Within PBE+D3(BJ), InGa2N3 in Cm (remark: doubtful: it includes the strain energy of another functional's geometry) is found to have a formation enthalpy of -0.43 eV atom⁻¹.
the Hf₂Zr₂C₃N (112̄0) surface in No. 166 (t_film = 6.5 Å) was studied in DFT (PBEsol), where its vacuum work function equals 3.21 eV.
A neutral Rb vacancy (8-fold site) in Rb₂Hf₂O₅ in No. 123 (simulation box of 36 atoms) was studied in DFT (PBE), where its average outward displacement of the defect's nearest neighbors equals 0.075 angstrom and its maximum host-atom displacement Δr_max equals 0.084 angstrom.
Within DFT (r2SCAN), a Zn atom occupying an Al lattice site in ScAlO₃ in No. 155 (substituted fraction x = 1/8) is found to have a substitution energy of 6.12 eV.
Within DFT (PBEsol), the B2 FeRh (110) surface (t_film = 10.6 Å) is found to have a D(E) averaged from about 0.2 eV below to about 0.2 eV above EF of 0.867 states/eV per atom, a spin polarization near the Fermi level of -64.57 % and a maximum local spin moment of 3.180 μ_B.
The (11-20) surface of AgCuAl in P3m1 (4.2 Å film) was studied in DFT (PBEsol), where its surface formation energy equals 1.35 J m-2.
As measured, MoN (phase not stated) has a work function of 5.33 eV (capacitor top electrode material). Within DFT (LDA), the MoN (112̄0) surface in No. 194 (t_film = 7.1 Å) is found to have a vacuum work function of 4.73 eV.
A nanosheet of GeGaSbTe₄ in No. 160 (2 ML) was studied in rev-vdW-DF2 (remark: doubtful), where its vacuum work function equals 5.18 eV.
Within DFT (LDA), B substituting for C in TiWC2 in R-3m (1 in 26) is found to have a D(E) averaged from about 0.4 eV below to about 0.4 eV above EF of 0.327 states/eV per atom.
Within DFT (PBE), a neutral La vacancy in hexagonal La₂O₃ (simulation box of 30 atoms) is found to have a net spin magnetization integrated over the cell of 2.996 μ_B and a maximum local spin moment of 0.248 μ_B.
Within DFT (PBE), the Ru₂Pt₂NiAl₅ (110) surface in No. 99 (t_film = 6.5 Å) is found to have a vacuum work function of 4.71 eV.
Lu₅Sc₃Te in No. 189 was studied in DFT (PBE), where its D(E) averaged from about 0.4 eV below to about 0.4 eV above EF equals 1.088 states/eV per atom, its highest Γ-point phonon frequency of the simulation cell equals 187.9 cm-1 and its E_mix (ref. Lu₈Te and Sc₈Te, both P6̄2m) equals 25.24 meV/atom.